Task: estimate the r2SCAN+SOC result for the Nb_{Ti}^0 defect in cubic TiNbMo2 [F-43m] (pure-element reservoirs, 32-atom supercell).
Answer: formation enthalpy -0.16 eV

Task: estimate the SevenNet-l3i5 (machine-learned potential) result for the Te_{Bi}^0 defect (next to 2 Se and 4 Te) in a sheet of Bi2Sb4SeTe8 (pure-element reservoirs, 30-atom supercell).
Answer: formation enthalpy 0.91 eV

Q: What does HSE06 hybrid DFT give for the Mg_{Pb}^0 defect (next to 5 Se and 1 Te) in triclinic Mg2Pb2Se3Te [P1] (pure-element reservoirs, 32-atom supercell) (remark: doubtful: it includes the strain energy of another functional's geometry)?
A: The formation enthalpy is -1.29 eV.

Q: What does DFT (PBEsol) give for a neutral Zr-on-Ag antisite in Zr2AuAg [P4mm] (32-atom cell, from the pure elements)?
A: The formation enthalpy is 1.06 eV.

Task: estimate the HSE06 hybrid DFT result for the Va_{Ag}^0 defect in tetragonal HfPd2Ag [P4/mmm] (pure-element reservoirs, 32-atom supercell) (remark: doubtful: it includes the strain energy of another functional's geometry).
Answer: formation enthalpy 1.05 eV

Task: estimate the rev-vdW-DF2 result for the S_{Se}^0 defect (next to 3 Cd and 1 Zn) in triclinic Cd3Zn5S5Se3 [P1] (pure-element reservoirs, 32-atom supercell) (remark: doubtful: it includes the strain energy of another functional's geometry).
Answer: formation enthalpy -0.53 eV

Task: estimate the r2SCAN+D3(BJ) result for the Va_{S}^0 defect in trigonal HfSnS2Te2 [P-3m1] (pure-element reservoirs, 24-atom supercell).
Answer: formation enthalpy 2.05 eV

Q: What does SOGGA give for the Va_{Te}^0 defect in cubic Ti3Te [Pm-3n] (32-atom host supercell, Ti-rich regime) (remark: doubtful: it includes the strain energy of another functional's geometry)?
A: The formation enthalpy is 3.32 eV.

Q: What does HSE06 hybrid DFT give for the Ga_{Hf}^0 defect (6-fold site) in hexagonal Hf3GaC2 [P63/mmc] (pure-element reservoirs, 36-atom supercell) (remark: doubtful: it includes the strain energy of another functional's geometry)?
A: The formation enthalpy is 5.64 eV.

Q: What does r2SCAN meta-GGA give for a neutral Co-on-Al antisite (next to 6 Al, 6 Co and 2 Ir) in IrCo4Al5 [Cmmm] (40-atom cell, from the pure elements) (remark: doubtful: it includes the strain energy of another functional's geometry)?
A: The formation enthalpy is 1.46 eV.

Q: What does HSE06 hybrid DFT give for the Va_{Al}^0 defect in orthorhombic InAl2NP2 [Imm2] (pure-element reservoirs, 30-atom supercell) (remark: doubtful: it includes the strain energy of another functional's geometry)?
A: The formation enthalpy is 6.40 eV.

Q: What does r2SCAN meta-GGA give for the Va_{P}^0 defect (site 3 of 3) in orthorhombic InAl3P3As [Pmm2] (pure-element reservoirs, 64-atom supercell)?
A: The formation enthalpy is 4.85 eV.

Task: estimate the DFT (PBEsol) result for the Va_{Ge}^0 defect in clinopyroxene NaInGe2O6 (pure-element reservoirs, 40-atom supercell).
Answer: formation enthalpy 8.74 eV

Q: What does r2SCAN meta-GGA give for the Va_{Rb}^0 defect (14-fold site) in monoclinic Rb3As2 [C2/c] (30-atom host supercell, As-rich regime)?
A: The formation enthalpy is 0.19 eV.

Task: estimate the r2SCAN meta-GGA result for the Va_{Hf}^0 defect in cubic Hf3VC4 [Pm-3m] (pure-element reservoirs, 32-atom supercell).
Answer: formation enthalpy 7.45 eV

Q: What does r2SCAN meta-GGA give for the Va_{Ni}^0 defect (site 3 of 5) in orthorhombic IrNi5 [Amm2] (36-atom host supercell, Ni-rich regime)?
A: The formation enthalpy is 1.31 eV.

Q: What does HSE06 hybrid DFT give for the Va_{Se}^0 defect in triclinic K2PbSSe [P-1] (pure-element reservoirs, 30-atom supercell)?
A: The formation enthalpy is 2.62 eV.

Q: What does DFT-LDA give for a neutral Ba vacancy in BaSi [Pnma] (32-atom cell, Si-rich) (remark: doubtful: it includes the strain energy of another functional's geometry)?
A: The formation enthalpy is 1.51 eV.

Q: What does vdW-DF2 give for the Sc_{Te}^0 defect (site 2 of 2) in monoclinic Sc6Te3SeS2 [C2/m] (pure-element reservoirs, 36-atom supercell) (remark: doubtful: it includes the strain energy of another functional's geometry)?
A: The formation enthalpy is 4.17 eV.

Task: estimate the DFT-LDA result for the B_{i}^0 defect in tetragonal MgAgSn [I4/mmm] (pure-element reservoirs, 30-atom supercell) (remark: doubtful: it includes the strain energy of another functional's geometry).
Answer: formation enthalpy 2.35 eV

Q: What does MACE-MPA-0 (machine-learned potential) give for a neutral Mn-on-As antisite in CsMnAs [P4/nmm] (24-atom cell, from the pure elements) (remark: doubtful: it relaxed to a cell whose proportions differ from the given one's by over 8%)?
A: The formation enthalpy is 3.64 eV.

Q: What does MACE-MPA-0 (machine-learned potential) give for the Sb_{P}^0 defect (next to 6 Ti) in trigonal ZrTi3Sb2P2 [P3m1] (pure-element reservoirs, 32-atom supercell)?
A: The formation enthalpy is 2.26 eV.

Q: What does r2SCAN meta-GGA give for the Va_{V}^0 defect (next to 6 Ga and 6 V) in tetragonal V5Ga3 [I-4m2] (32-atom host supercell, V-rich regime)?
A: The formation enthalpy is 1.82 eV.

Q: What does HSE06 hybrid DFT give for the C_{i}^0 defect in tetragonal Nb2WCrC2 [P4mm] (pure-element reservoirs, 24-atom supercell) (remark: doubtful: it includes the strain energy of another functional's geometry)?
A: The formation enthalpy is 1.09 eV.